Calculated properties

splitting of surface-bound BCl into adsorbed boron and chlorine atoms on Mo(111) | rev-vdW-DF2 (remark: this method missed its lab check; the saddle has no imaginary mode on a rigid slab; the saddle is mainly another motion than the bond's breaking) | activation energy from the adsorbed reactant: 0.02 eV
gas-phase dipolar dissociation e⁻ + PBr → P⁺ + Br⁻ + e⁻ | ωB97M-V//ωB97X-D3(BJ) (remark: not checked against measurements) | thermochemical threshold Eth(0 K): 9.77 eV
gas-phase reaction Si(vinyl)F3 → SiHF3 + C2H2 | transition-state theory on ωB97M(2)//PBE0-D3(BJ) (remark: not checked against measurements) | log10 of the high-pressure-limit unimolecular rate constant k∞ in s⁻¹ at 200 °C: -29.6 | log10 of the high-pressure-limit unimolecular rate constant k∞ in s⁻¹ at 300 °C: -22.1 | log10 of the high-pressure-limit unimolecular rate constant k∞ in s⁻¹ at 400 °C: -16.8
gaseous SbOF, name: fluorooxoantimony | ωB97M-V//ωB97X-D3(BJ) (remark: not checked against measurements) | vertical ionisation energy (VIE): 10.67 eV | adiabatic ionisation potential (AIP): 10.27 eV | electron affinity at the fixed neutral geometry: 1.49 eV | electron affinity E(optimized neutral) − E(optimized anion): 1.68 eV | vertical detachment energy (VDE) of the anion: 1.80 eV
Sc+Ta co-substituted HfO2 with the tetragonal P42/nmc structure (cation-site fractions: 12.5% Sc, 12.5% Ta), 0 GPa, Hf24Sc4Ta4O64 quasirandom supercell, single configuration | r2SCAN+rVV10 (remark: the tetragonal cell is distorted, and is tetragonal only on average) | average QTAIM atomic charge of Sc: 2.13 e | average QTAIM atomic charge of Hf: 2.74 e | average QTAIM atomic charge of Ta: 3.03 e | average QTAIM atomic charge of O: -1.35 e
additional NH on Rh(111) already covered with 7.9 NH/nm², 1.01 nm² surface supercell | r2SCAN+rVV10//rev-vdW-DF2 (remark: the same calculation in rev-vdW-DF2 missed its lab check on clean surfaces; the slab's lower magnetic state isn't used) | formation energy w.r.t. NH3(g) + H2(g): 1.12 eV | adsorption energy penalty vs. the clean surface (positive = weaker binding): 1.40 eV
adsorbate-free W (110) facet, C atom (in C3H7Si; bonded to 3 H and C) of reacted Si(nPr)Cl3 (split into C3H7Si (on W) and 3 × Cl (on W)), adsorbed at a surface density of 0.88 × 10¹⁴ per cm² | r2SCAN+rVV10 (remark: other products may be lower) | internuclear distance of the carbon-hydrogen bond: 1.09 angstrom | C–C bond length: 1.52 angstrom | vertical position with respect to the top non-H surface atom prior to adsorption: 4.1 angstrom
reaction Ir(MeCp)(chd)* → Ir(chd)* + (MeCp)* on Ir(111) precovered with 5.0 O per nm², 1.61 nm² cell, chd: 1,3-cyclohexadiene | rev-vdW-DF2 (remark: the barrier may be too high, as the path starts above the reactants' lowest state; DFT didn't follow the whole path) | breaking Ir-C bond distance at the TS: 2.17 angstrom | abs(ν_imag) at the TS, rigid slab: 101 cm-1 | net Bader charge on the adsorbate in the activated complex: 0.53 e | ZPE correction to the forward barrier: -0.03 eV
a free-standing (101) film of 2 cation layers cut from tetragonal (P42/nmc) HfO2, indexed on a 3.6 × 3.6 × 5.2 Å cell, bare | one-shot HSE06 on r2SCAN+rVV10 orbitals and geometries (remark: this method missed its lab check; the k-mesh can miss a band edge) | ionisation energy from the bulk band edge (mean of both faces): 8.44 eV
ordered PtCd0.5Zn0.5 [P4/mmm, No. 123], J ∥ [010] on (101), single crystal, Fuchs-Sondheimer-type diffuse surfaces with p = 0 | r2SCAN + a Boltzmann size-effect model (remark: not checked against measurements; its bulk resistivity comes from a calculation that missed its lab check) | film resistivity ρ at t = 5 nm, T = 295 K: 17.4 μΩ·cm | film resistivity ρ at t = 10 nm, T = 295 K: 11.2 μΩ·cm | film resistivity ρ at t = 20 nm, T = 295 K: 7.73 μΩ·cm
gaseous Pt(OAc)⁻, singlet, rearranged, anion of: (acetato)platinum | ωB97M-V//ωB97X-D3(BJ) | S–T gap E_triplet − E_singlet (without ZPVE): 0.37 eV
PtMg3 [P63/mmc, No. 194], geometry optimized at the r²SCAN level | HSE06 + Boltzmann transport with a constant mean free path (remark: the same calculation in r2SCAN missed its lab check) | apparent Hall density at T = 295 K based on the magnitude of the average RH: 51.2 ×10²² cm⁻³ | Hall mobility per nm of mean free path at 295 K: 0.112 cm²/Vs
single adsorbed Ru atom at a B step on Ru(0001) with a triangular microfacet and an ordered Mg in every third edge site | transition-state theory on RPBE with PBEsol's prefactor (remark: the same calculation in r2SCAN+rVV10 missed its lab check on barriers; the adatom is metastable, as it's lower once it enters or rearranges the surface; functionals disagree on its spin; the added element's arrangement is assumed; the prefactor is assumed, and may be tenfold off) | frequency per pathway of exchange descent at the step edge at 25 °C: 2900 s⁻¹ | frequency per pathway of exchange descent at the step edge at 100 °C: 190000 s⁻¹ | frequency per pathway of exchange descent at the step edge at 250 °C: 2.3e+07 s⁻¹ | frequency per pathway of exchange descent at the step edge at 400 °C: 3.2e+08 s⁻¹
perovskite CaTiO3 with 1 Y substituting for Ti and 1 H interstitial per 8 formula units, lowest-energy configuration found, zero stress, space group P1, pseudocubic axes with a ≤ b ≤ c | PBEsol on r2SCAN+rVV10 geometries (remark: not checked against measurements) | ⟨Z*aa⟩ of Ca: 2.49 e | mean calcium dynamical effective charge along the b axis: 2.41 e | mean Z*cc(Ca): 2.43 e | ⟨Z*aa⟩ of Ti: 6.07 e | mean titanium dynamical effective charge along the b axis: 5.93 e | mean Z*cc(Ti): 5.76 e
diamond (carbon), point defect B(i), defects of charge +1, ignoring scattering from mobile carriers | PBEsol (partly with r2SCAN force constants) + T-matrix and Boltzmann transport (remark: the same calculation in r2SCAN missed its lab check on dopants that give free carriers; rough, as it's largely extrapolated to long waves; from a small supercell, whose images affect the defect strongly) | lattice thermal conductivity κL (300 K, 1e21 defects/cm³): 189 W m⁻¹ K⁻¹
splitting of chemisorbed CH3CH2CHC into adsorbed CH3CHCHC and a hydrogen adatom on Si-terminated NbSi2(10-12) | harmonic transition-state theory on r2SCAN+rVV10//rev-vdW-DF2 (remark: the same calculation in rev-vdW-DF2 missed its lab check on barriers) | log10(k1/s⁻¹), forward step, T = 200 °C: 3.0 | log10(k1/s⁻¹), forward step, T = 300 °C: 4.7 | log10(k1/s⁻¹), forward step, T = 400 °C: 5.9 | lg(k_rev/s⁻¹) at 300 °C, site-normalised, unit coverages: 1.4